amorphous InGaZnO4 of low density (5.53 g/cm³), O atom (bonded to 3 In and 1 Zn; 3.91 Å from the defect) at an O vacancy (charge +2; the missing O was bonded to 2 In and 1 Ga; nearest metals In at 2.1 Å, In at 2.5 Å, Ga at 2.6 Å, Ga at 3.2 Å and Zn at 3.6 Å) | LAK on r2SCAN geometries (remark: such values missed their lab check; a learned potential made the glass; includes a lasting rearrangement of the glass) | C_Q (e²qQ/h) of ¹⁷O: 2.04 MHz